formula; case; theory; remark; quadrupole coupling C_Q of ¹⁷O [MHz]
low-density non-crystalline InGaZnO4 (mass density 5.24 g/cm³); "O atom (bonded to 3 In; 3.64 Å from the defect) at an O vacancy (charge 0; the missing O was bonded to 1 In, 1 Ga and 2 Zn; nearest metals Ga at 1.5 Å, In at 1.9 Å, Zn at 2.4 Å, Zn at 2.5 Å and Zn at 3.6 Å)"; HSE06 on r²SCAN geometries; "such values missed their lab check; a learned potential made the glass"; 6.27